First-principles data

formula, symmetry, case, functional, remark, result
InBiBa2S5, "Cmc2_1, No. 36", Pb on the Bi site, r²SCAN+rVV10 with HSE06 band edges, -, no. of unpaired e⁻ (charge +1) 0.00; no. of unpaired e⁻ (charge 0) 1; no. of unpaired e⁻ (charge -1) 0.00
L21 AlTiCo2(111) slab, -, a half-occupied layer of Co termination above Ti, r²SCAN, -, WF 3.6 eV
TaON, C2/m, "Co on Ta's site, site 4i at 0.19 0 0.8, in the growth that favours it most", r²SCAN with HSE06 band edges, -, energy of defect formation with the Fermi level at the gap centre 5.24 eV
Al3InSb4, "P-43m, No. 215", "neutral Sb vacancy, Sb-rich regime", r²SCAN+rVV10, -, E_form 3.5 eV
Hg0.971Sr0.029Se, F-43m, random alloy, HSE, -, calculated band gap including spin-orbit coupling 0.00 eV; calculated bowing constant of the band gap -0.12 eV
Zr2Co21B6, Fm-3m, "neutral B vacancy, B-rich", r²SCAN, -, E_form 2.0 eV
Y8Si11, Imm2, dilute P solute, r²SCAN, it replaces Si, dissolution energy at saturation 1.23 eV; ΔV 2.4 Å³ per solute atom
K2U3O20I4(011) slab, "P-1, No. 2", "K termination above O, from the bulk band edges", HSE, -, ionization energy 6.4 eV